Calculated properties

Task: estimate the r2SCAN + spin-orbit coupling result for holes in ZrGe2F8 (C2/m).
Answer: Seebeck coefficient at 900 K (doping 1e+18 per cm³) 806 μV/K, Seebeck coefficient at 900 K (doping 1e+19 per cm³) 608 μV/K, Seebeck coefficient at 900 K (doping 1e+20 per cm³) 409 μV/K and Seebeck coefficient at 900 K (doping 1e+21 per cm³) 210 μV/K